At the rev-vdW-DF2 level, ordered ZrPtSe2.5Te1.5 [Pm] shows a mean Zr-site bond distance (CN = 8) of 2.886 Å.